- Mo(110) surface with a 1/2 ML (2×1) oxygen overlayer in threefold sites, surface Mo atom (bonded to O and 10 Mo, and to Zn of the adsorbate; 1.2 Å below the adsorbate-free surface's top heavy atom; one of 2 alike) beside reacted ZnEt2 (split into C2H5Zn (on Mo) and C2H5 (on Mo)), coverage 0.89 per nm²: r²SCAN on r²SCAN+rVV10 geometries (remark: other products may be lower) initial-state Bader charge of Mo (no core hole) 0.32 e, final-state Bader charge of Mo, including the core-hole charge -0.12 e, initial-state Mo 3d5/2 CLS range over like atoms (max − min) 0.10 eV